Formula; Space group; Case; measured; Functional; Remark; Surface energy [J m⁻²]
C2NScTi2; I4/mmm, No. 139; (110) surface plane; -; DFT (r2SCAN); -; 1.63
Ge3O8Re; Pmn2_1, No. 31; (031) surface plane; -; DFT (r2SCAN); may be polar; 1.35
BaMn2STe2; Pmmn, No. 59; (011) surface plane; -; r2SCAN+rVV10; -; 0.45
C2Cr2Nb; P-3m1, No. 164; (01-11) surface plane; -; DFT (r2SCAN); -; 2.15
TiO2; C2; (10-1) surface; TiO2 (rutile, P42/mnm): mean surface energy 2.2 J/m² (anhydrous surface); DFT (r2SCAN); -; 0.83
CeRu2Sm2; C2/c, No. 15; (111) surface plane; -; DFT (r2SCAN); -; 0.96
Ni9Si2Ti; P4/mmm, No. 123; (001) surface plane, non-spin-polarized; -; DFT (r2SCAN); -; 2.60
Fe3GeMn2; P6_3/mmc, No. 194; (10-13) surface plane; -; DFT (r2SCAN); -; 1.77
AsCo2Mn; Cmcm, No. 63; (010) surface plane; -; DFT (r2SCAN); -; 0.72
BO4V; C222_1, No. 20; (011) surface plane; -; DFT (r2SCAN); -; 0.30
Cd3Cr9S15Te; P1, No. 1; (001) surface plane; -; DFT (r2SCAN); may be polar; 0.65
Co2Si3; P-3m1; (01-12) surface, no spin; -; DFT (r2SCAN); -; 1.46